Calculated properties

When orthorhombic LiBa4Y2Cu5O14 [Fmm2] is calculated with r2SCAN, the electron occupation of the 2p subshell per oxygen atom is 5.1 and the O 2p-band center vs. EF (occupied states) is -2.49 eV. When monoclinic Ag2In2Se3S [C2] is calculated with r²SCAN+rVV10, the elastic constant C46 is 0.4 GPa. When trigonal BiSb2 [P-3m1] is calculated with r²SCAN+rVV10, the worst-axis resistivity scaling figure of merit ρ0 × λ is 117 ×10⁻¹⁶ Ω m². We ran r2SCAN on tetragonal WPt12In3 [P4/mmm] and found that its volume per atom is 16.0 Å^3/atom.